Computed values

At the DFT (r2SCAN) level, the recoil ejection of Cl from the surface of Cl-modified Cu(110) (5.6 Cl nm⁻² added to the bare surface) (kick along the outward normal to the Cl atom, which has 2 Cl-Cu bonds to the surface and is outermost, 0.72 nm² cell at 0 K) (remark: this method missed its lab check on differences between elements' cohesive energies) shows a frozen-atom removal energy (to take neutral Cl far away with every atom frozen) of 3.67 eV. According to RPBE on r2SCAN geometries, the recoil ejection of Cl from the surface of aminated monoclinic HfO2(001), with 3.8 bridging NH2 and 3.8 bridging OH per nm², then modified (added HCl: 5.7 per nm²) (kick along the outward normal to the Cl atom, which has no covalent bonds to the surface and lies 0.08 Å below the highest atom, 1.06 nm² cell at 0 K) (remark: not checked against measurements; it's an ion on the surface but leaves neutral, so this includes moving an electron) has a frozen-atom removal energy (to take neutral Cl far away with every atom frozen) of 4.89 eV. At the HSE06 on r2SCAN geometries level, the recoil ejection of SiBr3 from the surface of initially clean Si(100)-p(2×2) (asymmetric dimers) with 13.5 Br/nm² added (kick along the outward normal to the group SiBr3 as a whole, which has 1 Si-Si bond to the surface and whose Si lies 2.04 Å below the highest atom, 1.18 nm² cell at 0 K) (remark: the same calculation in r2SCAN missed its lab check on differences between elements' cohesive energies) shows a frozen-atom removal energy (to take neutral SiBr3 far away with every atom frozen) of 2.30 eV. At the RPBE on r2SCAN geometries level, the recoil ejection of AlBr from the surface of Br-modified Al(111) (1.2 Br nm⁻² added to the bare surface) (kick along the outward normal to the group AlBr as a whole, which has 6 Al-Al bonds to the surface and whose Al lies 2.37 Å below the highest atom, 0.83 nm² cell at 0 K) (remark: the same calculation in r2SCAN missed its lab check on differences between elements' cohesive energies) shows a frozen-atom removal energy (to take neutral AlBr far away with every atom frozen) of 1.88 eV. According to PBEsol on r2SCAN geometries, the recoil ejection of O from the surface of bare a-Al2O3 (kick along the outward normal to the O atom, which has 3 O-Al bonds to the surface and lies 0.71 Å below the highest atom, 1.11 nm² cell at 0 K) (remark: not checked against measurements; a learned potential made the glass) has a frozen-atom removal energy (to take neutral O far away with every atom frozen) of 9.29 eV. At the r2SCAN+rVV10 on r2SCAN geometries level, the recoil ejection of TiO3 from the surface of initially clean TiN(100) with 8.4/nm² of its N exchanged for O (kick along the outward normal to the group TiO3 as a whole with ligands that it shared with its neighbours, which has 2 Ti-N and 12 O-Ti bonds to the surface and whose Ti lies 0.36 Å below the highest atom, 0.71 nm² cell at 0 K) (remark: not checked against measurements) shows a frozen-atom removal energy (to take neutral TiO3 far away with every atom frozen) of 21.57 eV. According to PBEsol on r2SCAN geometries, the recoil ejection of Ge from the surface of bare (100) face of Ge with tilted dimers in p(2×2) periodicity (kick 50° from the outward normal at a random open azimuth to the Ge atom, which has 3 Ge-Ge bonds to the surface and is outermost, 1.28 nm² cell at 0 K) (remark: the same calculation in r2SCAN missed its lab check on differences between elements' cohesive energies) has a frozen-atom removal energy (to take neutral Ge far away with every atom frozen) of 5.23 eV. According to DFT (r2SCAN), the recoil ejection of SiF2 from the surface of α-cristobalite SiO2(101) with 4.9 F per nm², then modified (O replaced by 2 F: 0.6 per nm²) (kick along the outward normal to the group SiF2 as a whole, which has 2 Si-O bonds to the surface and whose Si lies 1.00 Å below the highest atom, 1.63 nm² cell at 0 K) (remark: not checked against measurements) has a frozen-atom removal energy (to take neutral SiF2 far away with every atom frozen) of 10.56 eV. According to RPBE on r2SCAN geometries, the recoil ejection of MoF from the surface of initially bare Mo(100), then modified (added F: 5.1 per nm²) (kick along the outward normal to the group MoF as a whole with ligands that it shared with its neighbours, which has 9 Mo-Mo and 1 F-Mo bonds to the surface and whose Mo lies 1.48 Å below the highest atom, 0.79 nm² cell at 0 K) (remark: the same calculation in r2SCAN missed its lab check on differences between elements' cohesive energies) has a frozen-atom removal energy (to take neutral MoF far away with every atom frozen) of 6.46 eV.